DFT results

The reaction aniline → NHPh* + H* (by N-H scission, opening one of the surface's Si-O bonds) on SiO2 (amorphous, dried, strained exposed Si, 1.4 free OH/nm²) (1.45 nm² of surface per supercell) was studied in optB88-vdW//r²SCAN+rVV10 (remark: r2SCAN+rVV10 missed its lab check on barriers; one patch of a glass that a learned potential made; the slab has a lower form), where its activation energy E_a referenced to the adsorbed state equals 0.65 eV and its transition-state level, with the zero of energy at the separated reactants equals -1.22 eV.
Within rev-vdW-DF2//r²SCAN+rVV10, the etch step (*Si)3Si(NH2) + HCl(g) → (*Si)2SiCl(NH2) + *SiH (HCl breaking the Si-Si back bond) on (111) surface of silicon with every outermost atom terminated by a single hydrogen atom (simulation box with 1.15 nm² in-plane area) (remark: r2SCAN+rVV10 missed its lab check on barriers; a lower path may exist) is found to have a forward barrier from the adsorbed state of 1.55 eV, a transition-state energy minus the sum of the isolated reactant energies of 1.18 eV and a ΔE‡_rev of 1.12 eV.